According to GGA-PBEsol, a neutral Ga interstitial in Ga3AsSb2 (P3m1) (24-atom cell, from the pure elements) has a ΔE_f of 1.5 eV.
At the GGA-PBEsol level, aluminum substituting for silicon (site 3 of 4) in ordered Si₀.₅Ge₀.₁₂₅Sn₀.₃₇₅ (R3m, No. 160) (with 6.25% aluminum) shows an electronic DOS in a window of about ±0.4 eV centered on the Fermi energy of 0.114 states/eV per atom.
At the GGA-PBEsol level, a (110) film of NiFe (about 9 Å thick ({100} on the underlying cubic axes)) shows a unit-cell parameter a of 3.488 Å, a unit-cell parameter b of 3.534 Å, a mean nearest-neighbour distance of 2.438 Å and a thickness between the outermost atoms of 6.961 Å.
At the PET-OMat-S (machine-learned potential) level, the (11-20) K₂Ge₂CS surface (P3m1, No. 156) (7.0 Å thick) shows a specific surface energy of -0.3 J/m^2.
At the PBE+D3(BJ) level, a nanosheet of InS (P6₃/mmc, No. 194) (2L) shows a m_h* (harmonic average over directions) of 3.364 m_e.
At the GGA-PBE level, cubic perovskite CsHgF3 (Pm-3m) shows a unit-cell parameter a of 4.673 Å, a ρ_calc of 6.355 g/cm^3, a mean nearest-neighbour distance of 2.530 Å and a Hg–neighbour distance averaged over the 6 closest atoms of 2.336 Å. In experiments on it, a = 4.57 Å (cubic perovskite).
According to r²SCAN, gallium substituting for silicon in Cd₂GeSiO₆ (R3, No. 146) (sublattice concentration 1/4) has a ΔE_sub of 4.5 eV.
According to LDA, the (110) surface of ScInN2 (P4/mmm) (6.8 Å film) (remark: doubtful: it includes the strain energy of another functional's geometry) has a specific surface energy of 1.2 J/m^2.
At the LDA level, bismuth substituting for titanium in TiSnF₈ (Cmmm, No. 65) (sublattice concentration 1/4) shows a total magnetization of the cell of 1 μ_B and a largest local magnetic moment (spin contribution) of 0.291 μ_B.
According to GGA-PBEsol, a neutral O vacancy (site 2 of 6) in β′-MoO3 (P21/c) (32-atom cell) has a largest displacement magnitude among host-lattice atoms of 0.478 Å.
According to GGA-PBE, the (111) antifluorite Na₂O surface (19.2 Å thick) has a specific surface energy of 0.4 J/m^2.
At the r²SCAN level, Ge substituting for Sb in ullmannite-type PdSbS (P213) (1 in 8) shows a unit-cell parameter a of 6.205 Å, a mean dopant-site bond length (CN = 4) of 2.500 Å and a change in cell volume per atom of -1.737 %.